DFT results

Co3CuNi4 (space group P4/mmm, tetragonal), lattice parameters set to Co3CuAl4 values | r²SCAN | net moment 1.09 μB per atom
ZnNi5 (space group Cmmm, orthorhombic) | r²SCAN | net moment 0.42 μB per atom